{"compound": "rock-salt-structured MgO with Mg-site Cd substitution (8 in 16 f.u.)", "system": "SG P1, 1 SQS cell, unstressed", "method": "r2SCAN+rVV10", "remark": "not checked against measurements", "effective number of neighbours coordinating magnesium": 5.8, "maximum deviation of magnesium from its ideal crystallographic position [Å]": 0.11, "maximum deviation of oxygen from its ideal crystallographic position [Å]": 0.21}